Crystal, Symmetry, System, Method, Result
InAu6Mg3, P21/m, -, DFT (PBEsol), calculated band gap 0.0 eV
PtRh, R-3m, neutral missing Pt atom (VPt), r2SCAN with the RPA's correction, energy of a vacancy of Pt with the RPA's correction 1.34 eV